Calculated properties

Formula  Case  Theory  Remark  Initial-state ΔBE(O 1s) vs. the O mean in the defect-free film [eV]  Initial-state contribution to the O 1s binding energy shift, referenced to the same atom with no defect present [eV]
amorphous InGaZnO₄ with a low mass density of 5.24 g cm⁻³  O atom (bonded to 2 In, 1 Ga and 1 Zn; 3.64 Å from the defect) at interstitial H (charge -1; as a hydroxyl; nearest metals In at 2.5 Å, In at 2.7 Å, Zn at 2.8 Å, In at 2.8 Å and In at 3.1 Å)  DFT (r2SCAN)  not checked against measurements; a learned potential made the glass; metals trap two of the electrons, and in HSE06 such forms are almost never as stable as charge +1; includes a lasting rearrangement of the glass; without the cell's charged background, about 0.2 eV higher per unit of positive charge; with the core hole its sign may differ  -0.05  -0.51